LDA gives Fe6GaSi (R-3m) (remark: doubtful: the result may owe much to the strain of another method's geometry) a near-Fermi-level density of states (DOS, window half-width ≈ 0.2 eV) of 0.811 states/eV per atom and a spin polarization ratio near the Fermi energy of -32.10 %.

LAK gives Ta2AlSe2 (R-3m) a near-Fermi-level density of states (DOS, window half-width ≈ 0.2 eV) of 0.441 states/eV per atom.

PBEsol predicts that Sc2Se3 (scandium(III) selenide) (Immm) (at the lattice parameters of Ag2Se3) has a near-Fermi-level density of states (DOS, window half-width ≈ 0.2 eV) of 0.715 states/eV per atom.

r2SCAN predicts that Zr3AlS (Cmcm) has a near-Fermi-level density of states (DOS, window half-width ≈ 0.2 eV) of 0.669 states/eV per atom, a shear modulus (VRH average) of 57.23 GPa, a VRH Young's modulus of 148.6 GPa, a VRH Poisson's ratio of 0.298, a longitudinal acoustic velocity (polycrystalline average) of 6.029 km s⁻¹ and a speed of sound (shear waves, polycrystal) of 3.232 km s⁻¹.